{"compound": "Ti(OH)3⁺ + OH dissociation channel of isolated Ti(OH)4⁺", "method": "ωB97M-V//ωB97X-D3(BJ)", "remark": "not checked against measurements", "dissociation energy at 0 K [eV]": 1.44}
{"compound": "dissociation of MoOF4⁻ into MoOF3⁻ and F in the gas phase", "method": "ωB97M-V//ωB97X-D3(BJ)", "remark": "not checked against measurements", "dissociation energy at 0 K [eV]": 5.39}
{"compound": "the gas-phase dissociation GeMe3(CH2Ph)⁺ → GeMe3⁺ + CH2Ph", "method": "ωB97M-V//ωB97X-D3(BJ)", "remark": "not checked against measurements", "dissociation energy at 0 K [eV]": 1.46}
{"compound": "gas-phase reaction SnF3(NH2)⁻ → SnF3⁻ + NH2", "method": "ωB97M-V//ωB97X-D3(BJ)", "remark": "not checked against measurements", "dissociation energy at 0 K [eV]": 0.72}
{"compound": "the gas-phase dissociation Mn(MeCp)(CO)⁻ → Mn(CO)⁻ + MeCp", "method": "ωB97M-V//ωB97X-D3(BJ)", "remark": "not checked against measurements; spin-contaminated", "dissociation energy at 0 K [eV]": 3.08}
{"compound": "the gas-phase dissociation Ru(CO)2(PH3)⁺ → Ru(CO)2 + PH3⁺", "method": "ωB97M-V//ωB97X-D3(BJ)", "remark": "not checked against measurements; unsure, as CCSD(T) disagrees", "dissociation energy at 0 K [eV]": 4.62}
{"compound": "gas-phase dissociation AlCl(OEt)⁺ → Al(OEt) + Cl⁺", "method": "ωB97M-V//ωB97X-D3(BJ)", "remark": "not checked against measurements", "dissociation energy at 0 K [eV]": 8.75}
{"compound": "dissociation of PbF4⁻ into PbF3⁻ and F in the gas phase", "method": "ωB97M-V//ωB97X-D3(BJ)", "remark": "not checked against measurements", "dissociation energy at 0 K [eV]": 2.06}
{"compound": "gas-phase dissociation RhMeCl⁺ → RhMe + Cl⁺", "method": "ωB97M-V//ωB97X-D3(BJ)", "remark": "not checked against measurements; a ground state's spin is unsure", "dissociation energy at 0 K [eV]": 7.55}
{"compound": "gas-phase dissociation SnF4(NH3)⁺ (in loosely held pieces) → SnF3(NH3) + F⁺", "method": "ωB97M-V//ωB97X-D3(BJ)", "remark": "not checked against measurements", "dissociation energy at 0 K [eV]": 11.44}
{"compound": "gas-phase reaction SOI2⁻ → SI2 + O⁻", "method": "ωB97M-V//ωB97X-D3(BJ)", "remark": "not checked against measurements", "dissociation energy at 0 K [eV]": 5.13}
{"compound": "the gas-phase dissociation MeSO3H⁺ → SO2(OH) + CH3⁺", "system": "parent molecule: methanesulfonic acid", "method": "ωB97M-V//ωB97X-D3(BJ)", "remark": "not checked against measurements", "dissociation energy at 0 K [eV]": 2.20}
{"compound": "gas-phase reaction InCl2(OCH2CF3)⁻ → InCl(OCH2CF3) + Cl⁻", "method": "ωB97M-V//ωB97X-D3(BJ)", "remark": "not checked against measurements", "dissociation energy at 0 K [eV]": 2.56}
{"compound": "the gas-phase dissociation GeO(OH)2⁺ → GeO(OH)⁺ + OH", "method": "ωB97M-V//ωB97X-D3(BJ)", "remark": "not checked against measurements", "dissociation energy at 0 K [eV]": 3.06}
{"compound": "the gas-phase dissociation Ir(Me-amd)(CO)⁻ (rearranged) → Ir(CO)⁻ + Me-amd", "system": "Me-amd: N,N'-dimethylacetamidinato", "method": "ωB97M-V//ωB97X-D3(BJ)", "remark": "not checked against measurements", "dissociation energy at 0 K [eV]": 3.87}
{"compound": "the gas-phase dissociation AlMe2(OEt)⁻ → AlMe(OEt) + CH3⁻", "method": "ωB97M-V//ωB97X-D3(BJ)", "remark": "not checked against measurements; the ion is at best metastable", "dissociation energy at 0 K [eV]": 3.38}